Computed values

According to hybrid DFT (HSE06), Heusler Pd2ScSn in Fm-3m, #225 has a D(E) averaged from about 0.2 eV below to about 0.2 eV above E_F of 0.355 states/eV per atom and a Fermi-surface average of v_F of 6.739 10⁵ m/s.